crystal, symmetry, system, functional, result
Mn3CoSi, P213, -, G₀W₀@PBEsol, inelastic lifetime τ of 2 eV electrons from PBEsol-based G0W0 2.1 fs; inelastic mean free path λ for electrons at 2 eV from one-shot GW with a PBEsol starting point 0.3 nm; inelastic mean free path λ for electrons at 5 eV from one-shot GW with a PBEsol starting point 0.4 nm; hole lifetime at 2 eV (G0W0 on PBEsol) 2.9 fs; hot-hole inelastic scattering length at 2 eV by G0W0 starting from PBEsol 0.2 nm; ratio of majority-spin to minority-spin electron inelastic mean free paths at 2 eV (G0W0 on PBEsol) 3.0
tricobalt boride, "Pnma, #62", -, G₀W₀@PBEsol, inelastic lifetime τ of 2 eV electrons from PBEsol-based G0W0 2.8 fs; inelastic mean free path λ for electrons at 2 eV from one-shot GW with a PBEsol starting point 1.1 nm; inelastic mean free path λ for electrons at 5 eV from one-shot GW with a PBEsol starting point 0.6 nm; hole lifetime at 2 eV (G0W0 on PBEsol) 2.1 fs; hot-hole inelastic scattering length at 2 eV by G0W0 starting from PBEsol 0.2 nm; ratio of majority-spin to minority-spin electron inelastic mean free paths at 2 eV (G0W0 on PBEsol) 4.5
Ni3Bi2S2, "C2/m, #12", start: PBEsol, G₀W₀@PBEsol, inelastic lifetime τ of 2 eV electrons from PBEsol-based G0W0 5.1 fs; inelastic mean free path λ for electrons at 2 eV from one-shot GW with a PBEsol starting point 1.6 nm; hole lifetime at 2 eV (G0W0 on PBEsol) 5.5 fs; hot-hole inelastic scattering length at 2 eV by G0W0 starting from PBEsol 0.4 nm; inelastic mean free path λ for electrons at 5 eV from one-shot GW with a PBEsol starting point 1.8 nm
MnRhSi, "Pnma, #62", -, G₀W₀@PBEsol, inelastic lifetime τ of 2 eV electrons from PBEsol-based G0W0 3.0 fs; inelastic mean free path λ for electrons at 2 eV from one-shot GW with a PBEsol starting point 0.9 nm; inelastic mean free path λ for electrons at 5 eV from one-shot GW with a PBEsol starting point 0.7 nm; hole lifetime at 2 eV (G0W0 on PBEsol) 4.5 fs; hot-hole inelastic scattering length at 2 eV by G0W0 starting from PBEsol 0.6 nm; ratio of majority-spin to minority-spin electron inelastic mean free paths at 2 eV (G0W0 on PBEsol) 13.6
Fe3NiP2, "Pmc21, #26", -, G₀W₀@PBEsol, inelastic lifetime τ of 2 eV electrons from PBEsol-based G0W0 3.5 fs; inelastic mean free path λ for electrons at 2 eV from one-shot GW with a PBEsol starting point 1.0 nm; inelastic mean free path λ for electrons at 5 eV from one-shot GW with a PBEsol starting point 0.9 nm; hole lifetime at 2 eV (G0W0 on PBEsol) 2.4 fs; hot-hole inelastic scattering length at 2 eV by G0W0 starting from PBEsol 0.2 nm; ratio of majority-spin to minority-spin electron inelastic mean free paths at 2 eV (G0W0 on PBEsol) 3.2
Co2MnSn, "Fm-3m, #225", -, G₀W₀@PBEsol, inelastic lifetime τ of 2 eV electrons from PBEsol-based G0W0 4.7 fs; inelastic mean free path λ for electrons at 2 eV from one-shot GW with a PBEsol starting point 1.9 nm; inelastic mean free path λ for electrons at 5 eV from one-shot GW with a PBEsol starting point 1.2 nm; hole lifetime at 2 eV (G0W0 on PBEsol) 3.3 fs; hot-hole inelastic scattering length at 2 eV by G0W0 starting from PBEsol 0.5 nm; ratio of majority-spin to minority-spin electron inelastic mean free paths at 2 eV (G0W0 on PBEsol) 6.6
Pt2Si, I4/mmm, start: PBEsol, G₀W₀@PBEsol, inelastic lifetime τ of 2 eV electrons from PBEsol-based G0W0 9.3 fs; inelastic mean free path λ for electrons at 2 eV from one-shot GW with a PBEsol starting point 10.3 nm; hole lifetime at 2 eV (G0W0 on PBEsol) 13.7 fs; hot-hole inelastic scattering length at 2 eV by G0W0 starting from PBEsol 8.0 nm; inelastic mean free path λ for electrons at 5 eV from one-shot GW with a PBEsol starting point 2.2 nm
Zr3NbC4, "Pm-3m, #221", start: PBEsol, G₀W₀@PBEsol, inelastic lifetime τ of 2 eV electrons from PBEsol-based G0W0 8.4 fs; inelastic mean free path λ for electrons at 2 eV from one-shot GW with a PBEsol starting point 4.7 nm; hole lifetime at 2 eV (G0W0 on PBEsol) 16.0 fs; hot-hole inelastic scattering length at 2 eV by G0W0 starting from PBEsol 9.9 nm; inelastic mean free path λ for electrons at 5 eV from one-shot GW with a PBEsol starting point 1.2 nm
L12-ordered CoPd3, -, -, G₀W₀@PBEsol, inelastic lifetime τ of 2 eV electrons from PBEsol-based G0W0 3.2 fs; inelastic mean free path λ for electrons at 2 eV from one-shot GW with a PBEsol starting point 3.5 nm; inelastic mean free path λ for electrons at 5 eV from one-shot GW with a PBEsol starting point 2.0 nm; hole lifetime at 2 eV (G0W0 on PBEsol) 1.9 fs; hot-hole inelastic scattering length at 2 eV by G0W0 starting from PBEsol 0.6 nm; ratio of majority-spin to minority-spin electron inelastic mean free paths at 2 eV (G0W0 on PBEsol) 4.9
Co3Si, "P63/mmc, #194", -, G₀W₀@PBEsol, inelastic lifetime τ of 2 eV electrons from PBEsol-based G0W0 3.1 fs; inelastic mean free path λ for electrons at 2 eV from one-shot GW with a PBEsol starting point 2.0 nm; inelastic mean free path λ for electrons at 5 eV from one-shot GW with a PBEsol starting point 1.1 nm; hole lifetime at 2 eV (G0W0 on PBEsol) 1.8 fs; hot-hole inelastic scattering length at 2 eV by G0W0 starting from PBEsol 0.2 nm; ratio of majority-spin to minority-spin electron inelastic mean free paths at 2 eV (G0W0 on PBEsol) 4.0
Hf4Ni3Rh, "Pmm2, #25", start: PBEsol, G₀W₀@PBEsol, inelastic lifetime τ of 2 eV electrons from PBEsol-based G0W0 5.4 fs; inelastic mean free path λ for electrons at 2 eV from one-shot GW with a PBEsol starting point 1.6 nm; hole lifetime at 2 eV (G0W0 on PBEsol) 6.8 fs; hot-hole inelastic scattering length at 2 eV by G0W0 starting from PBEsol 0.8 nm; inelastic mean free path λ for electrons at 5 eV from one-shot GW with a PBEsol starting point 0.5 nm
ordered Hf0.25Ti0.75N, "Cmmm, #65", start: PBEsol, G₀W₀@PBEsol, inelastic lifetime τ of 2 eV electrons from PBEsol-based G0W0 2.7 fs; inelastic mean free path λ for electrons at 2 eV from one-shot GW with a PBEsol starting point 0.58 nm; hole lifetime at 2 eV (G0W0 on PBEsol) 5.0 fs; hot-hole inelastic scattering length at 2 eV by G0W0 starting from PBEsol 4.0 nm; inelastic mean free path λ for electrons at 5 eV from one-shot GW with a PBEsol starting point 0.3 nm